Mo2Ta (P-3m1), rhenium substitutional on molybdenum (next to 2 Mo and 6 Ta), 1-in-24 replacement by r2SCAN meta-GGA → DOS within ~0.4 eV of EF 0.513 states/eV per atom
Tl3SCl (C2/m), neutral thallium interstitial, supercell size: 30 atoms, reference: pure elements by DFT-LDA (remark: doubtful: it includes the strain energy of another functional's geometry) → formation energy 0.44 eV
ZnLiKTe2 (I-4m2), neutral lithium interstitial, supercell size: 25 atoms, reference: pure elements by PET-OMat-S (machine-learned potential) → formation energy 0.27 eV
SnCo8 (I4/mmm) by r2SCAN meta-GGA → lattice parameter a 7.674 Å, lattice parameter c 3.622 Å, theoretical density 9.188 g cm⁻³, nearest-neighbor distance averaged over all atoms 2.411 Å, shortest interatomic distance 2.382 Å
Ca3CoIn3Sn2 (P-62m) by HSE12s → DOS within ~0.4 eV of EF 0.318 states/eV per atom
Ba2Se3 (P-1) by HSE06 hybrid DFT → lattice parameter a 5.187 Å, b lattice parameter 5.169 Å, lattice parameter c 6.696 Å, theoretical density 4.978 g cm⁻³, nearest-neighbor distance averaged over all atoms 2.919 Å, shortest interatomic distance 2.705 Å
NbTaN (P21/m) by DFT (PBEsol) → DOS within ~0.2 eV of EF 0.379 states/eV per atom
OsCs2O2Cl4 (I4/mmm), (100) facet, 7.2 Å thick film by HSE06 hybrid DFT → surface energy σ 0.08 J/m^2
V4GeSiN2 (P-6m2), (11-20) facet, 4.4 Å thick film by DFT (PBEsol) → workfunction 4.04 eV
Bi2In3Ba (C2/m) by DFT (PBEsol) → Debye temperature from elastic wave velocities 125.2 K
CdIn4Sb4S (R3m) by SevenNet-0 (machine-learned potential) (remark: without LO-TO splitting) → top zone-centre optical mode 251 cm⁻¹
Ni4Pt3Fe2 (C2/m) by r2SCAN meta-GGA → DOS within ~0.4 eV of EF 0.751 states/eV per atom, electron spin polarization in an energy window around EF -63.54 %, Hill-averaged shear modulus GH 75.60 GPa, E_VRH 203.0 GPa, maximum spin magnetic moment on a single atom 3.284 μB, Hill-averaged Poisson ratio 0.343
ZnCd2MgO4 (P3m1), neutral cadmium monovacancy (site 2 of 4), periodic cell with 48 atoms by r2SCAN+D3(BJ) (remark: doubtful: the moment doesn't fit the electron count, so bands are partly filled on this k-mesh) → total spin magnetic moment of the cell 1.742 μB, maximum spin magnetic moment on a single atom 0.354 μB
TiCuGe (P63mc), neutral copper on the germanium site, periodic cell with 36 atoms by SOGGA → DOS within ~0.4 eV of EF 0.527 states/eV per atom
Y2NiGe (P21/m) by PET-OMat-S (machine-learned potential) (remark: without LO-TO splitting) → top zone-centre optical mode 185 cm⁻¹
ZrYAs (I4/mmm), (100) facet, 4.0 Å thick film by HISS → DOS within ~0.2 eV of EF 1.043 states/eV per atom